At the LAK on r²SCAN geometries level, an In atom (bonded to 5 O; to 6 O without the defect; 2.68 Å from the defect) at an O vacancy (charge +2; the missing O was bonded to 2 In and 2 Zn; nearest metals Zn at 2.2 Å, In at 2.5 Å, Zn at 2.6 Å, In at 2.7 Å and Zn at 3.6 Å) in amorphous In-Ga-Zn oxide (In:Ga:Zn = 3:1:1) (remark: such values missed their lab check, which had only other elements; a learned potential made the glass) shows a C_Q(¹¹⁵In) of 172 MHz. At the r²SCAN with semicore states level, an In atom (bonded to 6 O at 2.09 to 2.25 Å) in indium gallium oxide (amorphous, 2 In per 1 Ga) (pristine structure from quench run 6) (remark: such values missed their lab check, which had only other elements; a learned potential made the glass) shows a C_Q(¹¹⁵In) of -222 MHz. According to HSE06 on r²SCAN geometries, an In atom (bonded to 6 O; 3.28 Å from the defect) at an O vacancy holding two H (charge +2; as one H on metal and a hydroxyl; the missing O was bonded to 4 In; nearest metals In at 1.9 Å, In at 2.4 Å, In at 2.5 Å, In at 2.9 Å and Zn at 3.5 Å) in amorphous In-Zn oxide (In:Zn = 2:1) (remark: such values missed their lab check, which had only other elements; a learned potential made the glass) has a C_Q(¹¹⁵In) of -355 MHz. According to HSE06 on r²SCAN geometries, an In atom (bonded to 6 O; 2.99 Å from the defect) at interstitial H (charge -1; as H on metal; nearest metals Zn at 1.6 Å, In at 2.4 Å, Ga at 2.9 Å, In at 3.0 Å and In at 3.0 Å) in amorphous In-Ga-Zn oxide (In:Ga:Zn = 4:1:1) (remark: such values missed their lab check, which had only other elements; a learned potential made the glass; usually not the lowest form at this charge) has a C_Q(¹¹⁵In) of -70 MHz. According to DFT (r2SCAN), an In atom (with a share of the trapped electrons; neighbours O at 2.10, 2.16, 2.25 and 2.35 Å; nearest metal In at 2.94 Å; 1.9 Å from the defect) at an O vacancy with one H 2.4 Å away (charge -1; as H on metal; the missing O was bonded to 1 In, 1 Ga and 2 Zn; the metals nearest to the vacant site are In at 1.7 Å, In at 1.9 Å, Ga at 2.5 Å, In at 2.5 Å and In at 3.4 Å) in In-Ga-Zn oxide (amorphous, 3:2:1 metal atomic ratio) (remark: such values missed their lab check, which had only other elements; a learned potential made the glass; it may ionize in a larger cell; metals trap two of the electrons, and in HSE06 such forms are almost never as stable as charge +1; the sign means little, as η is near 1) has a C_Q(¹¹⁵In) of -215 MHz and an asymmetry ηQ of the quadrupole coupling tensor of 0.90. According to DFT (r2SCAN), an In atom (bonded to 5 O; 3.06 Å from the defect) at an O vacancy with one H 2.6 Å away (charge -1; as H on metal; the missing O was bonded to 4 In; the metals nearest to the vacant site are In at 1.8 Å, In at 2.1 Å, In at 2.3 Å, In at 3.0 Å and In at 3.9 Å) in non-crystalline In2O3 (remark: such values missed their lab check, which had only other elements; a learned potential made the glass; it may ionize in a larger cell; metals trap two of the electrons, and in HSE06 such forms are almost never as stable as charge +1; the sign means little, as η is near 1) has a C_Q(¹¹⁵In) of -171 MHz and an asymmetry ηQ of the quadrupole coupling tensor of 0.93. At the HSE06 on r²SCAN geometries level, an In atom (bonded to 5 O; 2.94 Å from the defect) at an O vacancy holding two H (charge +2; as one H on metal and a hydroxyl; the missing O was bonded to 3 In and 1 Ga; nearest metals Ga at 2.0 Å, In at 2.1 Å, In at 2.2 Å, In at 2.4 Å and In at 3.6 Å) in amorphous In-Ga oxide (In:Ga = 3:1) (remark: such values missed their lab check, which had only other elements; a learned potential made the glass) shows a C_Q(¹¹⁵In) of 245 MHz. At the DFT (r2SCAN) level, an In atom (with a share of the trapped electrons; neighbours O at 2.14, 2.25, 2.26 and 2.27 Å; nearest metal In at 3.03 Å; 3.35 Å from the defect) at interstitial H (charge -1; as a hydroxyl; nearest metals Zn at 2.5 Å, In at 2.6 Å, In at 2.6 Å, In at 2.7 Å and In at 3.1 Å) in amorphous In-Zn oxide (In:Zn = 5:1) (remark: such values missed their lab check, which had only other elements; a learned potential made the glass; it may ionize in a larger cell; metals trap two of the electrons, and in HSE06 such forms are almost never as stable as charge +1; includes a lasting rearrangement of the glass) shows a C_Q(¹¹⁵In) of -155 MHz and an asymmetry ηQ of the quadrupole coupling tensor of 0.48. According to LAK on r²SCAN geometries, an In atom (bonded to 5 O at 2.10 to 2.21 Å) (the lower in coupling of 2 such) in In-Ga-Zn oxide (amorphous, 10:1:1 metal atomic ratio) (pristine structure from quench run 7) (remark: such values missed their lab check, which had only other elements; a learned potential made the glass; the sign means little, as η is near 1) has a C_Q(¹¹⁵In) of -150 MHz. According to DFT (r2SCAN), an In atom (with a share of the trapped electrons; neighbours O at 2.14, 2.18, 2.20 and 2.51 Å; nearest metal Ga at 2.67 Å; 1.65 Å from the defect) at an O vacancy (charge 0; the missing O was bonded to 1 In and 2 Ga; nearest metals Ga at 1.5 Å, In at 1.6 Å, Ga at 2.6 Å, Ga at 3.3 Å and In at 3.4 Å) in indium gallium oxide (amorphous, 1 In per 1 Ga) (remark: such values missed their lab check, which had only other elements; a learned potential made the glass) has a C_Q(¹¹⁵In) of -278 MHz and an asymmetry ηQ of the quadrupole coupling tensor of 0.87. At the LAK on r²SCAN geometries level, an In atom (bonded to 6 O; 2.89 Å from the defect) at two interstitial H from a split H2 (charge 0; as one H on metal and a hydroxyl; the metals nearest to either H are Zn at 1.7 Å, Zn at 1.8 Å, In at 2.7 Å, Zn at 2.7 Å and Zn at 2.7 Å) in In-Ga-Zn oxide (amorphous, 5:1:6 metal atomic ratio) (remark: such values missed their lab check, which had only other elements; a learned potential made the glass) shows a C_Q(¹¹⁵In) of -137 MHz. At the r²SCAN with semicore states level, an In atom (bonded to 5 O at 2.07 to 2.35 Å) in indium zinc oxide (amorphous, 1 In per 2 Zn) (pristine structure from quench run 4) (remark: such values missed their lab check, which had only other elements; a learned potential made the glass) shows a C_Q(¹¹⁵In) of 243 MHz.